DFT results

orthorhombic CuLuSrTe₃ in Cmcm, No. 63
functional: HSE06
calculated least direct gap: 1.55 eV

NaLi5O3 in Amm2
functional: HSE06
calculated least direct gap: 5.56 eV

cubic F₆SnZr in Fm3̄m, No. 225
functional: r²SCAN
calculated least direct gap: 4.64 eV

rhombohedral rubidium calcium chloride in R3̄c, No. 167
functional: r2SCAN+rVV10
calculated least direct gap: 5.98 eV

RbKBiAs in P212121
functional: HSE06
calculated least direct gap: 1.00 eV

TiO2 in I4/mmm
functional: r²SCAN
calculated least direct gap: 2.79 eV
observed: TiO2 (anatase, I41/amd): smallest direct gap 3.5 eV

hexagonal AcO₄P in P6₂22, No. 180
functional: HSE06
calculated least direct gap: 6.68 eV

rhombohedral Ag₃As₂Rb₃ in R3̄m, No. 166
functional: PBE
calculated least direct gap: 1.50 eV

trigonal CuRhSe₂ in P3̄m1, No. 164
functional: HSE06
calculated least direct gap: 0.33 eV

orthorhombic ordered K₀.₅Li₀.₅LaO₂ in Pmc2₁, No. 26
functional: r2SCAN+rVV10
calculated least direct gap: 4.07 eV

orthorhombic potassium trifluoromethoxide in Pnma, No. 62
functional: PBE0
calculated least direct gap: 8.96 eV
density: 2.34 g/cm³

monoclinic Rb₂Te₂ in P2/m, No. 10
functional: HSE06
calculated least direct gap: 1.32 eV

trigonal PtSSe in P3m1, No. 156
functional: HSE06
calculated least direct gap: 1.15 eV

TlCl in Pm-3m
functional: HSEsol
calculated least direct gap: 2.58 eV
density: 7.35 g/cm³
energy above competing phases: 9 meV/atom
observed: smallest direct gap 3.42 eV, density 7004 kg/m³ (303 K)

orthorhombic CsF₆Mn₂ in Imma, No. 74
functional: r2SCAN+U
calculated least direct gap: 0.24 eV

antifluorite sodium telluride
functional: HSE06
calculated least direct gap: 2.94 eV

tetragonal lithium hexafluorophosphate in P4₂/mcm, No. 132
functional: HSE06
calculated least direct gap: 9.79 eV

Li7N2F in P-3m1
functional: HSE06
calculated least direct gap: 3.22 eV

half-Heusler LiMgSb in F4̄3m, No. 216
functional: HSE06
calculated least direct gap: 2.23 eV
density: 3.53 g/cm³
energy above competing phases: 203 meV/atom

rhombohedral LaMoN₃ in R3c, No. 161
functional: r2SCANh
calculated least direct gap: 2.39 eV
density: 7.04 g/cm³
energy above competing phases: 8 meV/atom

monoclinic Al(CO₃)(OH) in P2₁, No. 4
functional: HSE06
calculated least direct gap: 7.47 eV
density: 2.32 g/cm³
energy above competing phases: 37 meV/atom

InSn2I4Cl in Fmm2
functional: HSE06
calculated least direct gap: 2.10 eV

orthorhombic BaDyLaMgS₅ in Cmc2₁, No. 36
functional: PBE
remark: 4f levels left out
calculated least direct gap: 1.67 eV

Na2CdSiS4 in Pmn21
functional: HSE06
calculated least direct gap: 3.21 eV